{"formula": "Ti2FePt9", "sg": "P4/mmm", "xc": "PBEsol+DMFT", "remark": "not the ground state", "largest long-lived d-shell local moment in the paramagnetic state [μ_B]": 2.892, "maximum instantaneous local moment of a d shell [μ_B]": 3.010}
{"formula": "Sn2TiTe2Se4", "sg": "C2/m", "xc": "PBEsol+DMFT", "largest long-lived d-shell local moment in the paramagnetic state [μ_B]": 0.112, "maximum instantaneous local moment of a d shell [μ_B]": 1.460, "effective mass enhancement": 1.054}
{"formula": "Fe5Pt2PdNi2", "sg": "P4/mmm", "case": "-2.4% biaxial strain parallel to (100)", "xc": "PBEsol+DMFT", "largest long-lived d-shell local moment in the paramagnetic state [μ_B]": 2.456, "maximum instantaneous local moment of a d shell [μ_B]": 2.713}
{"formula": "CrFe3", "sg": "P63/mmc", "xc": "PBEsol+DMFT", "largest long-lived d-shell local moment in the paramagnetic state [μ_B]": 0.351, "maximum instantaneous local moment of a d shell [μ_B]": 2.000, "effective mass enhancement": 1.500}